| crystal | case | theory | remark | Pd 3d5/2 core-level binding energy (CLBE, Fermi-level reference, aligned to one measured peak) [eV] | Pd 3d5/2 chemical shift referenced to the substrate's own Pd 3d5/2 line [eV] |
|---|---|---|---|---|---|
| bare Pd(111) | surface Pd atom (bonded to 9 Pd, and to N of the adsorbate; 0.1 Å above the adsorbate-free surface's top heavy atom) beside reacted SiH(NMe2)3 (split into C6H18N3Si (on Pd) and H (on Pd)), coverage 0.95 per nm² | PBEsol ΔSCF on r2SCAN+rVV10 geometries | its lab check passed, but had no case like this; other products may be lower | 335.38 | 0.29 |